Computed values

Formula & Symmetry & Method & Modulus of rigidity (Hill average) [GPa] & Polycrystalline Young's modulus (Hill) [GPa] & Maximum phonon frequency at Γ (simulation cell) [cm⁻¹] & Energy per atom referenced to the P3m1 atomic arrangement [meV atom⁻¹] & Poisson's ratio (Voigt–Reuss–Hill average) & Longitudinal wave velocity of the polycrystalline aggregate [km/s] \\
\hline
ZrHfN2 & P-6m2 & PET-OMat-S (machine-learned potential) & 141.2 & 353.1 & 625.8 & 0.916 & 0.250 & 6.398 \\